Ru (space group P6$_{3}$/mmc, no. 194), ordered Ta-for-Ru substitution (1 per 16 Ru sites), electrically neutral P$\bar{6}$m2 cell of Ru$_{15}$Ta, tensile test along [0001], fully relaxed apart from the imposed strain; PBEsol; true tensile stress (at 1% tensile strain) 5.64 GPa; true tensile stress (at 2.5% tensile strain) 13.4 GPa; true tensile stress (at 5% tensile strain) 24.8 GPa; true tensile stress (at 7.5% tensile strain) 34.3 GPa; true tensile stress (at 10% tensile strain) 41.1 GPa; true tensile stress (at 11.2% tensile strain) 42.2 GPa